Simulation summary

compound	symmetry	system	functional	max. atomic spin moment m_s [μB]
GdCuOSe	P4/nmm	-	TASK	6.747
CsCuF3	P4/mbm	(101) surface, 8.4 Å film	r²SCAN+D3(BJ)	0.770
CoHfF6	R-3	-	N12	2.675
elpasolite Cs2NaUCl6	-	-	r2SCAN	2.907